| compound | symmetry | case | theory | cell volume per atom [Å³/atom] |
|---|---|---|---|---|
| Ce2N2Se | P-3m1 | (0001) in-plane biaxial strain of -1% | r2SCAN+rVV10+SOC | 18.2 |